Formula & Space group & measured & Method & Computed band-gap energy [eV] \\
\hline
InGaSb2 & No. 156 & Ga0.5In0.5Sb (alloy, F-43m): band gap 0.43 eV & PBE+D3 & 0.00 \\